Computed values

Compound	Space group	Case	Method	Remark	Result
Hf1 O4 Ta1	No. 166	uniaxial [0001] strain of -1.5%, laterally clamped	DFT-PBE	-	average distance from each atom to its closest neighbor 2.163 Å; minimum distance from Ta to its nearest neighbors 2.155 Å; maximum first-shell Ta–neighbour separation r_max 2.167 Å
ordered Ga0.5Al0.5P0.75As0.25	No. 6	uniaxial [100] strain of +3.6%, laterally clamped	DFT-PBEsol	-	average distance from each atom to its closest neighbor 2.393 Å; minimum distance from Ga to its nearest neighbors 2.373 Å; maximum first-shell Ga–neighbour separation r_max 2.484 Å
I1 Rb1 S4	No. 216	-	DFT-PBE	doubtful	average distance from each atom to its closest neighbor 2.717 Å; mean first-shell distance at the S site 2.463 Å
TaVMo2O11	R3m	on the lattice of TaNbMo2O11	PBE+D3(BJ)	-	average distance from each atom to its closest neighbor 1.784 Å; average V-site bond length (6 nearest neighbors) 1.900 Å
ordered PtGe0.5Si0.5	No. 26	using the Ni2GeSi cell parameters	DFT-PBEsol	-	average distance from each atom to its closest neighbor 2.339 Å; average Pt-site bond length (10 nearest neighbors) 2.510 Å
C1 N4 Ti5	No. 166	+2% (0001) biaxial strain, out-of-plane dimension fixed	DFT-PBEsol	-	average distance from each atom to its closest neighbor 2.133 Å; minimum distance from N to its nearest neighbors 2.129 Å; maximum first-shell N–neighbour separation r_max 2.164 Å
PtGe	R-3m	on the lattice of SnGe	DFT-PBE	-	average distance from each atom to its closest neighbor 2.405 Å; average Pt-site bond length (4 nearest neighbors) 2.622 Å
strontium hafnium oxide	No. 221	using the SrMoO3 cell parameters	DFT-PBEsol	-	average distance from each atom to its closest neighbor 2.137 Å; average Hf-site bond length (6 nearest neighbors) 1.974 Å
ordered MoTe0.75S1.25	No. 8	-1.5% (100) biaxial strain, out-of-plane dimension fixed	PBE+D3(BJ)	-	average distance from each atom to its closest neighbor 2.464 Å; minimum distance from Mo to its nearest neighbors 2.375 Å; maximum first-shell Mo–neighbour separation r_max 2.719 Å
O6 Pb1 Sr1 Ti2	No. 123	using the BaSrTi2O6 cell parameters	DFT-PBE	-	average distance from each atom to its closest neighbor 2.153 Å; average Pb-site bond length (12 nearest neighbors) 2.839 Å
vanadium(III) oxide bromide	-	2D sheet, in-plane εxx = εyy = +0.75%	DFT-r2SCAN	-	average distance from each atom to its closest neighbor 2.161 Å; vertical height h between the lowest and highest atoms 5.462 Å; minimum distance from V to its nearest neighbors 1.978 Å; maximum first-shell V–neighbour separation r_max 2.114 Å
yttrium(III) phosphide	No. 225	using the YAs cell parameters	DFT-PBE	-	average distance from each atom to its closest neighbor 2.913 Å; average P-site bond length (6 nearest neighbors) 2.913 Å
Se4 V1 Y1	No. 187	using the BiVSe4 cell parameters	PBE+D3(BJ)	-	average distance from each atom to its closest neighbor 2.677 Å; average Y-site bond length (6 nearest neighbors) 2.807 Å
YAuAs2	P4/nmm	on the lattice of YCuAs2	DFT-PBE	-	average distance from each atom to its closest neighbor 2.793 Å; average Au-site bond length (8 nearest neighbors) 2.772 Å
TlSe-type KInS2	-	using the TlInS2 cell parameters	DFT-r2SCAN	-	average distance from each atom to its closest neighbor 2.712 Å; average K-site bond length (10 nearest neighbors) 3.382 Å
Ga3 O4	No. 74	using the Al3O4 cell parameters	DFT-PBE	-	average distance from each atom to its closest neighbor 1.931 Å; mean first-shell distance at the Ga site 1.961 Å
AgCoO2	R-3m	on the lattice of NaCoO2	DFT-r2SCAN	-	average distance from each atom to its closest neighbor 2.012 Å; average Ag-site bond length (6 nearest neighbors) 2.356 Å
B2 ruthenium monoaluminide	No. 221	uniaxial [001] strain of +2.4%, laterally clamped	DFT-PBE	-	average distance from each atom to its closest neighbor 2.622 Å; minimum distance from Ru to its nearest neighbors 2.622 Å; maximum first-shell Ru–neighbour separation r_max 2.622 Å
Cs2SnPCl	P-6m2	on the lattice of Cs2TiPCl	DFT-r2SCAN	-	average distance from each atom to its closest neighbor 3.045 Å; average Sn-site bond length (3 nearest neighbors) 2.481 Å
Mn3Cd3O8	C2/m	+1.5% uniaxial strain along [010], other dimensions held	DFT-PBEsol	-	average distance from each atom to its closest neighbor 1.996 Å; minimum distance from O to its nearest neighbors 1.914 Å; maximum first-shell O–neighbour separation r_max 2.282 Å
cubic perovskite barium ruthenium trioxide	No. 221	under +2.25% shear between [110] and [001]	DFT-PBEsol	-	average distance from each atom to its closest neighbor 2.151 Å; minimum distance from Ru to its nearest neighbors 1.990 Å; maximum first-shell Ru–neighbour separation r_max 1.991 Å
tin difluoride	No. 92	+2% (110) biaxial strain, out-of-plane dimension fixed	DFT-PBE	-	average distance from each atom to its closest neighbor 2.113 Å; minimum distance from Sn to its nearest neighbors 2.113 Å; maximum first-shell Sn–neighbour separation r_max 2.371 Å
Fe2 Ni1 Ru1	No. 123	using the Fe2CoNi cell parameters	DFT-PBE	-	average distance from each atom to its closest neighbor 2.452 Å; average Ru-site bond length (14 nearest neighbors) 2.675 Å
O4 Ti1 V1	No. 11	uniaxial [010] strain of -3%, laterally clamped	DFT-PBEsol	-	average distance from each atom to its closest neighbor 1.777 Å; minimum distance from O to its nearest neighbors 1.694 Å; maximum first-shell O–neighbour separation r_max 1.988 Å